First-principles data

When gaseous Ga(allyl)⁻ (doublet, rearranged, anion of: (allyl)gallium) is calculated with ωB97X-D3(BJ) (remark: more diffuse functions might bind the anion more; the ion is at best metastable), the E<sub>ZPE</sub> is 1.849 eV.
When bis(ethylcyclopentadienyl)ruthenium adsorbed on a full inhibitor layer of pyridine (bound by pyridine → C5H4N* + ½ H2; 4.5 per nm²), less one molecule per cell, on clean TiN(100) (surface cell area 1.78 nm²) is calculated with rev-vdW-DF2//r2SCAN+rVV10 (remark: not checked against measurements; its electronic state is in doubt), the adsorption energy of the intact molecule, negative when bound is -0.57 eV.
We ran HSE06 on r2SCAN+rVV10 geometries on rutile-type TiO<sub>2</sub> with 6 Sn substituted for Ti per 8 formula units (one SQS supercell, lattice and ions fully relaxed) (remark: not checked against measurements) and found that its formation energy from 0.25 rutile TiO<sub>2</sub> and 0.75 rutile SnO<sub>2</sub> is 73.9 meV per formula unit.
We ran ωB97M-V//ωB97X-D3(BJ) on the gas-phase dissociation Ru(EtCp)Et⁺ → Ru(EtCp) + C2H5⁺ (remark: not checked against measurements) and found that its D(0 K) is 4.73 eV.
When the gas-phase ligand-exchange reaction NbCl<sub>5</sub> + Al(CH<sub>3</sub>)<sub>3</sub> → Nb(CH<sub>3</sub>)Cl<sub>4</sub> + Al(CH<sub>3</sub>)<sub>2</sub>Cl is calculated with CCSD(T)//ωB97X-D3(BJ) (remark: not checked against measurements), the enthalpy of reaction at 298 K is -56.1 kJ/mol.
When a Ga atom (bonded to 5 O; 3.76 Å from the defect) at an O vacancy (charge +2; the missing O was bonded to 2 Ga and 1 Zn; nearest metals Ga at 1.8 Å, Zn at 2.0 Å, Ga at 2.1 Å, Ga at 3.3 Å and Ga at 3.7 Å) in amorphous InGaZnO4 of low density (5.53 g/cm³) is calculated with DFT-r2SCAN (remark: not checked against measurements; a learned potential made the glass; without the cell's charged background, about 0.2 eV higher per unit of positive charge; with the core hole its sign may differ), the initial-state Ga 1s core-level binding energy shift relative to the Ga average in the defect-free film is 0.38 eV and the initial-state Ga 1s core-level binding energy shift relative to the same atom in the defect-free structure is 0.48 eV.
When gaseous CuF(NH2)⁻ (anion of: amidofluorocopper) is calculated with ωB97M-V//ωB97X-D3(BJ), the multiplicity of the electronic ground state is 1.
We ran binary-encounter-Bethe (BEB) theory on Hartree-Fock orbitals with an ωB97M-V threshold on gaseous MgCl (name: magnesium monochloride) (remark: not checked against measurements) and found that its maximum total electron ionization cross section σ<sub>max</sub> is 6.81 Å² and its electron impact energy at maximum σ<sub>ion</sub> is 52 eV.
When an O atom (bonded to 1 In and 2 Zn; 3.56 Å from the defect) at an O vacancy holding one H (charge +1; as H on metal; the missing O was bonded to 3 In and 1 Zn; nearest metals In at 2.1 Å, In at 2.3 Å, Zn at 2.3 Å, In at 2.4 Å and Zn at 3.2 Å) in a-InGaZnO (In:Ga:Zn = 4:2:3) is calculated with LAK on r2SCAN geometries (remark: such values missed their lab check; a learned potential made the glass), the ¹⁷O C_Q is 3.82 MHz.
When the reaction SiHF* → SiH* + F* on Si-terminated tetragonal WSi2(112) is calculated with r2SCAN+rVV10//rev-vdW-DF2 (remark: the same calculation in rev-vdW-DF2 missed its lab check; the surface itself rearranges), the reaction barrier measured from the adsorbed reactant is 0.59 eV.
We ran scalar-relativistic LDA on a single gas-phase pair of neutral Se and Mo atoms (lowest electronic state found, classical scattering, repulsive part of the potential, vs. center-of-mass energy) (remark: not checked against measurements) and found that its elastic momentum-transfer cross section Q<sub>m</sub> at 100 eV is 4.52 Å², its elastic momentum-transfer cross section Q<sub>m</sub> at 300 eV is 2.85 Å², its elastic momentum-transfer cross section Q<sub>m</sub> at 1000 eV is 1.52 Å² and its elastic momentum-transfer cross section Q<sub>m</sub> at 3000 eV is 0.814 Å².
When a free-standing (010) film of 6 cation layers cut from antipolar orthorhombic (Pbca) HfO2 (indexed on a 10.0 × 5.2 × 5.0 Å cell, with 2 H2O taken up on each face per 50 Å² cell) is calculated with r2SCAN+rVV10 (remark: not checked against measurements), the mean cation–anion bond length in cation layer 1 (numbered from the surface, average of the two faces) is 2.105 angstrom, the mean cation–anion bond length in cation layer 2 (numbered from the surface, average of the two faces) is 2.129 angstrom and the mean cation–anion bond length in cation layer 3 (numbered from the surface, average of the two faces) is 2.132 angstrom.
We ran scalar-relativistic ωB97M-V on a single gas-phase pair of neutral Sn and Hg atoms (head-on approach along the lowest potential curve found, at the stated c.m. energy) (remark: not checked against measurements) and found that its closest-approach distance at 1 eV is 2.245 angstrom, its closest-approach distance at 3 eV is 2.066 angstrom, its closest-approach distance at 10 eV is 1.817 angstrom, its closest-approach distance at 30 eV is 1.566 angstrom, its closest-approach distance at 100 eV is 1.286 angstrom and its closest-approach distance at 300 eV is 1.027 angstrom.
We ran RPBE ΔSCF on r2SCAN+rVV10 geometries on a surface O atom (bonded to 3 Ru, and to Al of the adsorbate; 0.2 Å above the adsorbate-free surface's top heavy atom) beside reacted AlMe3 (split into C2H6Al (on O and Ru) and CH3 (on Ru)) on Ru(0001) with a quarter monolayer of atomic oxygen adsorbed at hcp hollows in a (2×2) arrangement (at a coverage of 0.99/nm²) (remark: its lab check passed, but had no case like this; other products may be lower) and found that its BE(O 1s) relative to the Fermi edge with single-line experimental calibration is 530.67 eV.
We ran DFT (LDA) on Li and Hf co-doped wurtzite GaN (8.33% and 16.7% of cation sites, respectively) (0 GPa, Ga<sub>36</sub>Hf<sub>8</sub>Li<sub>4</sub>N<sub>48</sub> quasirandom supercell, single configuration, one polar domain) (remark: the same calculation in r2SCAN+rVV10 missed its lab check) and found that its piezoelectric charge constant d33 is 9.8 pm/V, its piezoelectric charge constant d31 is -3.7 pm/V, its piezoelectric charge constant d15 is -4.0 pm/V and its film piezoelectric modulus d33,f under substrate clamping, along c is 6.64 pm/V.
We ran ωB97M-V/SMD//B3LYP-D4 on the second transition state in the aqueous cleavage of the Zr-O bond of ZrF3-OZr(OH)3 (a cluster model of ZrO2) by H2O2 (keeping its O-O bond) (3 further explicit waters, etchant at 1 mol/L, a path on which the metal first binds the new group; at this point: H transfer) and found that its Wiberg bond index (WBI) for the Zr-O bond to the departing group is 0.53, its q<sub>IAO</sub>(central Zr) is 1.91 e and its charge of the departing O atom in the intrinsic atomic orbital basis is -0.83 e.
When ZrCp(NMe2)3 adsorbed on hydroxylated bixbyite Y2O3(111), with 3.1 bridging OH per nm² (molecularly adsorbed at 0.52 per nm²) is calculated with r2SCAN+rVV10 (remark: not checked against measurements), the adsorption energy, negative when adsorption is favourable is -1.94 eV.
We ran HSE06 on r2SCAN geometries on P63mc 4H-SiC with 1.56% substitution of C by N (7.6×10²⁰ cm⁻³) (periodic supercell, dopant charge state q = 0, k site next to 4 Si, undoped r2SCAN cell parameters, site point group 3m, SOC not included) (remark: not checked against measurements; another form is close in energy, and other methods may prefer it) and found that its number of conduction electrons per impurity atom is 1.
We ran HSE06 ΔSCF on r2SCAN+rVV10 geometries on a surface Al atom (bonded to H and 3 O; 0.6 Å above the adsorbate-free surface's top heavy atom; one of 2 alike) beside reacted SiH2 (split into Si (on O) and 2 × H (on Al)) on pristine α-Al<sub>2</sub>O<sub>3</sub>(0001) (at a coverage of 0.73/nm²) (remark: its lab check passed, but had no case like this; its calibration, in a metal, may not carry over; other products may be lower) and found that its E<sub>B</sub>(Al 2p3/2) (adsorbate-free surface E<sub>vac</sub> = 0, calibrated to one experimental line) is 77.71 eV.
When the reaction Si3H8(g) → Si2H5* + SiH3* (dissociative adsorption) at the two atoms of the upper terrace's last dimer (bare Si and bare Si) on otherwise hydrogen-terminated Si(001) 2x1 surface with rebonded SB-type steps (4.73 nm² supercell) is calculated with HSE06-D3(BJ)//r2SCAN+rVV10 with a ωB97M-V cluster correction (remark: r2SCAN+rVV10 missed its lab check on barriers), the TS energy vs. separated reactants is 0.06 eV and the activation energy of the reverse reaction is 2.87 eV.
We ran r2SCAN on r2SCAN+rVV10 geometries on a surface O atom (bonded to H and Si, and to Hf of the adsorbate; level with the adsorbate-free surface's top heavy atom) beside the adsorbed product of the step O-Hf(OMe)3* + H2S → O-Hf(OMe)2(SH)* + MeOH (earlier: Hf(OMe)4 monomer binds at O-H and loses OMe as MeOH) on silanol-terminated SiO<sub>2</sub> (α-cristobalite, (101) face) with 4.9 single ≡Si–OH sites per nm² (at a coverage of 0.61/nm²) (remark: the product may have lower forms) and found that its ground-state Bader charge of O is -1.48 e and its atoms-in-molecules (AIM) charge on O with the core vacancy present and its charge counted is -1.03 e.
When a free-standing (100) film of 9 cation layers cut from rock salt (Fm-3m) AlN (bare) is calculated with r2SCAN+rVV10 (remark: not checked against measurements), the tensile (+) or compressive (−) surface stress along the cell's 2.85 Å axis is 6.25 N/m, the surface stress f<sub>⊥</sub> (perpendicular to the 2.85 Å cell edge, positive for tension) is 6.24 N/m and the unsigned shear surface stress along the cell's 2.85 Å side is 0.00 N/m.
We ran optB88-vdW//rev-vdW-DF2 on the reaction Al(N(CH3)2)2(Me-amd)* → Al(N(CH3)2)2* + Me-amd* on Al-terminated RuAl(100) (Me-amd: N,N'-dimethylacetamidinate) (remark: the same calculation in rev-vdW-DF2 missed its lab check; the saddle is mainly another motion than the bond's breaking) and found that its reaction barrier measured from the adsorbed reactant is 0.77 eV and its transition-state level on the energy profile, with the gas-phase reactant as zero is -2.23 eV.
When the Ga<sub>Nb</sub> defect in B-Nb<sub>2</sub>O<sub>5</sub> is calculated with DFT-HSE06 (remark: a further charge may be stable), the q<sub>max</sub> (stable charge states) is 0.00 e and the lowest value of q among the stable charge states is -2 e.
We ran PBEsol (partly with r2SCAN force constants) + T-matrix and Boltzmann transport on the Fe<sub>B</sub> defect in c-BAs (q = +1, defect density 1×10²⁰ cm⁻³, without phonon-carrier scattering) (remark: the same calculation in r2SCAN missed its lab check on dopants that give free carriers; from a small supercell, whose images affect the defect strongly) and found that its suppression of the phonon thermal conductivity at 300 K is 87 % and its defect contribution to the thermal resistivity at 300 K is 5.4 m K/kW.
We ran DFT-HSE06 on Cl<sub>C</sub>-O<sub>i</sub> in 4H-SiC (lowest formation energy configuration for each q) (remark: its two charges lie on unlike sites or axes; not checked against measurements) and found that its thermodynamic transition level ε(+3/+1) relative to the valence band maximum at a hydrostatic volumetric strain of -1.5% is 0.573 eV, its thermodynamic transition level ε(+3/+1) relative to the valence band maximum at a hydrostatic volumetric strain of +1.5% is 0.614 eV, its ε(+3/+1) − E<sub>VBM</sub> for the lowest-energy orientation under [100] uniaxial stress at -1% strain is 0.497 eV and its ε(+3/+1) − E<sub>VBM</sub> for the lowest-energy orientation under [100] uniaxial stress at +1% strain is 0.597 eV.
When the gas-phase ligand exchange Al(N(CH3)2)3 + Al(CH3)3 → Al(N(CH3)2)2(CH3) + Al(N(CH3)2)(CH3)2 is calculated with collision theory for hard spheres 5 Å across (remark: not checked against measurements; no saddle was found, and the real rate may be far lower; the pair may be trapped as a complex), the log10 of an upper bound on the high-pressure-limit rate coefficient in cm³ molecule⁻¹ s⁻¹ at 100 °C is -9.5, the log10 of an upper bound on the high-pressure-limit rate coefficient in cm³ molecule⁻¹ s⁻¹ at 200 °C is -9.5, the log10 of an upper bound on the high-pressure-limit rate coefficient in cm³ molecule⁻¹ s⁻¹ at 300 °C is -9.4 and the log10 of an upper bound on the high-pressure-limit rate coefficient in cm³ molecule⁻¹ s⁻¹ at 400 °C is -9.4.
When the surface reaction cyclo[BBB](ads) → BBB(ads) on Ir(211) is calculated with optB88-vdW//rev-vdW-DF2 (remark: the same calculation in rev-vdW-DF2 missed its lab check; no saddle, as the path falls straight to the products; the top lies below the separated reactants or products), the top of the proposed energy profile, referenced to the adsorbed reactant is -0.08 eV.
We ran r2SCAN+rVV10 on the band of the symmetric C-H stretch of CH3 bonded to Si (3 modes per cell) at the reacting site after the step O-H* + SiMe3(NMe2) → O-SiMe3* + HNMe2 on germanium (100)-(2×1) surface with one OH group and one hydrogen atom per dimer and the groups lined up on one side of the row (1.3 nm² surface cell) (remark: the product may have lower forms) and found that its harmonic freq. (intensity-weighted avg.) is 3011 1/cm, its Morse-estimated fundamental ν<sub>01</sub> is 2883 1/cm and its harmonic wavenumber after deuteration (H → D) is 2163 1/cm.
We ran r2SCAN+rVV10 on AlN (wurtzite), La content 16.7% of cation sites ((0001) thin film under -3% biaxial strain, one quasirandom Al<sub>40</sub>La<sub>8</sub>N<sub>48</sub> supercell) (remark: not checked against measurements) and found that its open-circuit LA velocity along c, v<sub>L</sub>^D is 9.07 km/s.
When the gas-phase reaction Rh(MeCp)(C2H4)2 → Rh(C2H4)2 + MeCp is calculated with PBE0-D3(BJ), the closest Rh···C distance to the leaving ligand in the undissociated reactant is 2.196 angstrom, the maximum Rh-C distance to the leaving ligand in the reactant is 2.263 angstrom, the total WMBO to the leaving ligand is 1.09, the q<sub>Bader</sub>(leaving ligand) in the reactant is -0.21 e and the ΔE<sub>elec</sub> for dissociation into unrelaxed fragments is 417 kJ/mol.
We ran DFT-PBEsol on Al/W co-doped tetragonal ZrO<sub>2</sub> (P42/nmc) with 12.5% Al and 6.25% W on the cation sites (fully relaxed, single Zr<sub>26</sub>Al<sub>4</sub>W<sub>2</sub>O<sub>64</sub> SQS) (remark: not checked against measurements; the tetragonal cell is distorted, and is tetragonal only on average) and found that its smallest of the three pseudocubic lattice parameters is 5.031 angstrom, its intermediate pseudocubic lattice parameter is 5.046 angstrom and its maximum pseudocubic lattice parameter is 5.207 angstrom.